With r²SCAN + SOC, we obtain for La3MgAlSe7 (P63) a valence split off energy of 0.42 eV, a valence spin splitting of 0.00 meV, a valence spin splitting coefficient α of 0.11 eV Å and a conduction spin splitting of 0.00 meV.
With r²SCAN + SOC, we obtain for SnSrK2Se4 (No. 121) a valence split off energy of 0.19 eV, a valence spin splitting of 5 meV, a valence spin splitting coefficient α of 0.15 eV Å and a conduction spin splitting of 0.00 meV.
With r²SCAN + SOC, we obtain for Sr2ScVO6 (Fm-3m) a valence split off energy of 0.018 eV, a valence spin splitting of 0.00 meV, a valence spin splitting coefficient α of 0.00 eV Å, a conduction spin splitting of 0.00 meV and a conduction spin splitting coefficient α of 0.00 eV Å.
With r²SCAN + SOC, we obtain for rubidium hexafluoroplatinate(IV) (Rb2PtF6) (No. 164) a valence split off energy of 0.68 eV, a valence spin splitting of 0.00 meV, a valence spin splitting coefficient α of 0.00 eV Å, a conduction spin splitting of 0.00 meV and a conduction spin splitting coefficient α of 0.00 eV Å.
With r²SCAN + SOC, we obtain for K2Zn2Te2S (C2/m) a valence split off energy of 0.58 eV, a valence spin splitting of 0.00 meV, a valence spin splitting coefficient α of 0.00 eV Å, a conduction spin splitting of 0.00 meV and a conduction spin splitting coefficient α of 0.00 eV Å.
Calculations on lanthanum oxybromide (LaOBr) (No. 129) with r²SCAN + SOC yield a valence split off energy of 0.43 eV, a valence spin splitting of 0.00 meV, a valence spin splitting coefficient α of 0.00 eV Å, a conduction spin splitting of 0.00 meV and a conduction spin splitting coefficient α of 0.00 eV Å.
Calculations on Ca3SbN (No. 221) with r²SCAN + SOC yield a valence split off energy of 0.29 eV, a valence spin splitting of 0.00 meV, a valence spin splitting coefficient α of 0.00 eV Å, a conduction spin splitting of 0.00 meV and a conduction spin splitting coefficient α of 0.00 eV Å.
With r²SCAN + SOC, we obtain for 4H-Ge (P63/mmc) a valence split off energy of 0.29 eV, a valence spin splitting of 0.00 meV, a valence spin splitting coefficient α of 0.00 eV Å, a conduction spin splitting of 0.00 meV and a conduction spin splitting coefficient α of 0.00 eV Å.